According to r2SCAN with HSE06 band edges, an erbium-for-magnesium substitution in bridgmanite (magnesium metasilicate) (optimal growth conditions for forming the defect) (remark: further charges may be stable) has a formation energy in the +1 charge state with the Fermi level at the valence band maximum of -3.34 eV and a formation energy in the -1 charge state with the Fermi level at the valence band maximum of 11.72 eV.
According to r2SCAN with HSE06 band edges, a nitrogen-for-tellurium substitution in IrSbTe in P213 (optimal growth conditions for forming the defect) (remark: further charges may be stable) has a formation energy in the +3 charge state with the Fermi level at the valence band maximum of 4.27 eV, a formation energy in the +2 charge state with the Fermi level at the valence band maximum of 4.50 eV, a formation energy in the +1 charge state with the Fermi level at the valence band maximum of 4.64 eV, a formation energy in the 0 charge state with the Fermi level at the valence band maximum of 4.89 eV and a formation energy in the -1 charge state with the Fermi level at the valence band maximum of 5.48 eV.
At the r2SCAN+rVV10 with HSE06 band edges level, N on Te's site in BiSb7Te12 in C2/m (site 8j at 0.03 0.38 0.35, in the growth that favours it most) shows a formation energy in the 0 charge state with the Fermi level at the valence band maximum of 2.82 eV and a formation energy in the -1 charge state with the Fermi level at the valence band maximum of 2.82 eV.
At the r2SCAN with HSE06 band edges level, an oxygen-site vacancy in barium magnesium carbonate (BaMg(CO3)2) in R-3 (optimal growth conditions for forming the defect) shows a formation energy in the +2 charge state with the Fermi level at the valence band maximum of -2.32 eV, a formation energy in the +1 charge state with the Fermi level at the valence band maximum of -0.26 eV, a formation energy in the 0 charge state with the Fermi level at the valence band maximum of 2.26 eV, a formation energy in the -1 charge state with the Fermi level at the valence band maximum of 7.75 eV and a formation energy in the -2 charge state with the Fermi level at the valence band maximum of 14.06 eV.
At the r2SCAN with HSE06 band edges level, a magnesium-for-lanthanum substitution in La6MoO12 in R-3 (optimal growth conditions for forming the defect) shows a formation energy in the +2 charge state with the Fermi level at the valence band maximum of 0.12 eV, a formation energy in the +1 charge state with the Fermi level at the valence band maximum of 0.81 eV, a formation energy in the 0 charge state with the Fermi level at the valence band maximum of 2.36 eV and a formation energy in the -1 charge state with the Fermi level at the valence band maximum of 3.39 eV.
At the r2SCAN with HSE06 band edges level, a holmium-for-copper substitution in CuAlTeS in Cc (optimal growth conditions for forming the defect) shows a formation energy in the +2 charge state with the Fermi level at the valence band maximum of 0.70 eV, a formation energy in the +1 charge state with the Fermi level at the valence band maximum of 1.85 eV, a formation energy in the 0 charge state with the Fermi level at the valence band maximum of 3.29 eV, a formation energy in the -1 charge state with the Fermi level at the valence band maximum of 5.71 eV, a formation energy in the -2 charge state with the Fermi level at the valence band maximum of 7.88 eV and a formation energy in the -3 charge state with the Fermi level at the valence band maximum of 10.66 eV.
At the r2SCAN with HSE06 band edges level, a sulfur-for-selenium substitution in RhPSe in P213 (optimal growth conditions for forming the defect) shows a formation energy in the 0 charge state with the Fermi level at the valence band maximum of 0.23 eV.
According to r2SCAN with HSE06 band edges, Pt vacancy in TmPtSb in F-43m (in the growth that favours it most) has a formation energy in the 0 charge state with the Fermi level at the valence band maximum of 0.58 eV.
At the r2SCAN with HSE06 band edges level, a magnesium-for-lithium substitution in LiCuCO3 in P21/c (optimal growth conditions for forming the defect) shows a formation energy in the +1 charge state with the Fermi level at the valence band maximum of 0.43 eV, a formation energy in the 0 charge state with the Fermi level at the valence band maximum of 3.06 eV and a formation energy in the -1 charge state with the Fermi level at the valence band maximum of 5.24 eV.
At the r2SCAN+rVV10 with HSE06 band edges level, a nitrogen-for-phosphorus substitution in ordered Sr0.5Ca0.5P in P-62m (Wyckoff position 4h (1/3, 2/3, 0.31), at the chemical potential limit that most favours the defect) (remark: further charges may be stable) shows a formation energy in the +2 charge state with the Fermi level at the valence band maximum of 2.48 eV, a formation energy in the +1 charge state with the Fermi level at the valence band maximum of 1.77 eV and a formation energy in the 0 charge state with the Fermi level at the valence band maximum of 2.06 eV.
According to r2SCAN+rVV10 with HSE06 band edges, a fluorine-for-tellurium substitution in ordered CdTe0.25Se0.75 in P-43m (optimal growth conditions for forming the defect) (remark: further charges may be stable) has a formation energy in the +1 charge state with the Fermi level at the valence band maximum of 0.07 eV, a formation energy in the 0 charge state with the Fermi level at the valence band maximum of 1.46 eV and a formation energy in the -1 charge state with the Fermi level at the valence band maximum of 2.96 eV.
At the r2SCAN+rVV10 with HSE06 band edges level, interstitial H in Cd2ZnTe3 in Cc (in the growth that favours it most) shows a formation energy in the +1 charge state with the Fermi level at the valence band maximum of 1.16 eV and a formation energy in the -1 charge state with the Fermi level at the valence band maximum of 3.14 eV.